SOGGA run on CsTlO₂ (R3m) (remark: doubtful) finished: mean electronic dielectric constant ε∞ = 5.629, zero-frequency electronic refractive index (directional average) = 2.373
MACE-MPA-0 (machine-learned potential) run on LiAg2Al3O6 (C2/m) (remark: without LO-TO splitting) finished: highest phonon wavenumber at q = 0 (without LO–TO splitting) = 676 cm⁻¹
HSE06+D3(BJ) run on Hf3Se4Te2 (C2/m), -3% biaxial strain in the (100) plane finished: theoretical bandgap = 0.00 eV
DFT-PBEsol run on CsCd4P3 (P4/mmm) finished: single-crystal elastic constant C13 = 16.39 GPa, single-crystal elastic constant C33 = 43.79 GPa, single-crystal elastic constant C44 = 11.48 GPa, VRH Poisson's ratio = 0.273, polycrystalline P-wave velocity = 3.214 km s⁻¹, shear sound speed (polycrystalline) = 1.796 km s⁻¹
DFT-PBEsol run on rock salt NaBr (Fm3̄m), uniaxial strain ∥ [110]: +2%, transverse dimensions constant finished: hole effective mass mh* harmonically averaged over directions = 1.059 m0, strain energy per atom = 0.577 meV/atom, axial stress under uniaxial loading (tensile positive) = 0.702 GPa
SevenNet-0 (machine-learned potential) run on LaZrZn2Sb2 (P-3m1) finished: formation energy per atom = -0.49 eV per atom
DFT-PBEsol run on AuZn₅ (P6̄2m), P = 10 GPa (remark: without LO-TO splitting) finished: highest phonon wavenumber at q = 0 (without LO–TO splitting) = 242 cm⁻¹
GLLB-SC run on Ga₄TeS₃H₄ (P1) finished: hole effective mass mh* harmonically averaged over directions = 0.335 m0
DFT-r2SCAN run on FeAsSiO (P4mm) (remark: not the ground state; doubtful: the run may have ended in a false, metastable or unconverged electronic or spin state) finished: theoretical bandgap = 0.00 eV
DFT-PBEsol run on MgZn₂S₂Se (P3m1), (0001) in-plane biaxial strain of +1% (remark: without LO-TO splitting) finished: highest phonon wavenumber at q = 0 (without LO–TO splitting) = 351 cm⁻¹
r²SCAN+SOC run on La5YAu4Zn2 (I4mm) finished: DOS within ~0.4 eV of EF = 0.787 states/eV per atom, mixing enthalpy with respect to P4/mmm Y₃Au₂Zn and P4/mmm La₃Au₂Zn = 6.365 meV/atom
r²SCAN+rVV10 run on Ca₃WO₆ (C2/m) finished: formation energy per atom = -3.07 eV per atom [observed: Ca3WO6 (P21/c): formation enthalpy -2933 kJ/mol, or -3.0399 eV/atom (298 K)]
DFT-r2SCAN run on PdAl₂ (Fm3̄m) finished: bulk modulus K = 121 GPa
DFT-PBEsol run on ScCu3 (Fm-3m) finished: DOS within ~0.2 eV of EF = 0.637 states/eV per atom, mean Fermi speed = 5.149 10⁵ m/s
PET-OMAD-S (machine-learned potential) run on ordered Cd₀.₅Zn₀.₅S₀.₇₅Se₀.₂₅ (Amm2) finished: bulk modulus K = 65 GPa
rVV10 run on LiReCl₆ (C2/m) finished: DOS within ~0.2 eV of EF = 0.509 states/eV per atom, electron spin polarization in an energy window around EF = 99.98 %, G_VRH = 9.75 GPa, polycrystalline Young's modulus (Hill) = 24.97 GPa, VRH Poisson's ratio = 0.281
optB86b-vdW run on As3PO4F4 (P1) (remark: doubtful: it includes the strain energy of another functional's geometry) finished: mixing enthalpy with respect to Cc AsOF and Cc POF = -1.118 meV/atom
r²SCAN+SOC run on HfZrAg2Cu2Al2 (P-4m2) finished: DOS within ~0.2 eV of EF = 0.325 states/eV per atom
DFT-r2SCAN run on CoNiGeSi₃ (R3m), uniaxial strain ∥ [0001]: +1.6% finished: wavenumber of the lowest-lying optical phonon at the Brillouin zone centre (negative if imaginary) = 107.6 cm⁻¹
rMS-RPBEl run on CaMg2Au3 (P4/mmm) finished: V/N = 19.9 Å³/atom
PBEsol+DMFT run on PdTeBr2 (P21/m) finished: largest long-lived d-shell local moment in the paramagnetic state = 0.020 Bohr magnetons, max. instantaneous d moment = 0.751 Bohr magnetons
PBEsol+DMFT run on Sc₂IrNi (Cmmm) finished: theoretical bandgap = 0.00 eV
DFT-PBEsol run on HfZr₂Ru₃ (P4/mmm), uniaxial strain ∥ [001]: -1.5% finished: theoretical bandgap = 0.00 eV
DFT-r2SCAN run on HfTiNbGe (P4mm), same cell size and shape as HfTiNbSn finished: wavenumber of the lowest-lying optical phonon at the Brillouin zone centre (negative if imaginary) = 105.3 cm⁻¹